First-principles data

Crystal & Case & Functional & Remark & Result \\
\hline
B at the [1$\bar{1}$0] Σ11 (332) symmetric tilt grain boundary in bcc W & area per solute atom of 0.94 nm² & DFT-PBEsol & only its sign in r2SCAN was checked against measurements & Rice-Wang change in cleavage work per impurity atom (negative when embrittling), impurity at its minimum-energy site on either cleaved surface 0.44 eV \\
CuAl$_2$ (θ phase) (211) twin boundary with Cl on Al sites & area per solute atom of 0.74 nm² & DFT (r2SCAN) & not checked against measurements & Rice-Wang ΔW$_{sep}$ per solute, no solute migration to a better surface site after cleavage (< 0 embrittling) -2.44 eV; ΔW$_{sep}$ per unit area, no solute redistribution after cleavage -0.53 J m⁻²; segregation energy at the free surface without solute redistribution after cleavage, zero at a substitutional site in bulk CuAl$_2$ (negative = segregates) -3.13 eV \\
Ru substituting for Al at the Σ7 (321)[-111] symmetric tilt grain boundary in CsCl-type NiAl & one solute atom per 0.92 nm² & DFT (r2SCAN) & not checked against measurements & Rice-Wang change in cleavage work per impurity atom (negative when embrittling), impurity at its minimum-energy site on either cleaved surface 0.33 eV; segregation-induced change in ideal work of fracture per unit area, solute at its most stable site on either fracture surface 0.06 J m⁻²; free-surface segregation energy ΔE$_{seg}$^FS in NiAl, relative to the solute on a substitutional bulk site, for the most stable site on either fracture surface (negative = segregation favored) -0.29 eV \\
Au at the Mo(110)/TiN(111) coincidence interface with N-terminated TiN & Γ = 1/0.98 atoms/nm², 14:13 interface supercell, twisted by 0.8°, TiN lattice strained 0.2% and -2.7% & DFT-PBEsol & the same calculation in r2SCAN missed its lab check; an idealized interface, with no sites tried inside the TiN; the fracture surfaces are metastable & Δ(2γ_int) per solute atom in the Rice-Wang model, solute on the TiN fracture surface (negative = embrittling) 1.13 eV \\